{"formula": "Cr3Au", "sg": "Pm-3n", "case": "on the lattice of V3Au", "xc": "r2SCAN meta-GGA", "density of states within about 0.2 eV of the Fermi energy [states/eV per atom]": 0.510, "Voigt–Reuss–Hill shear modulus [GPa]": 94.48, "polycrystalline Young's modulus (Hill) [GPa]": 236.5, "elastic constant C11 [GPa]": 344.8, "elastic constant C12 [GPa]": 65.61, "elastic constant C44 [GPa]": 72.41}
{"formula": "Mn2Fe2Pd3", "sg": "Imm2", "case": "+2.25% shear strain between [100] and [010]", "xc": "HSE06 hybrid DFT", "density of states within about 0.2 eV of the Fermi energy [states/eV per atom]": 0.297, "degree of spin polarisation around EF [%]": -31.10, "largest atomic spin magnetic moment [μB]": 3.874}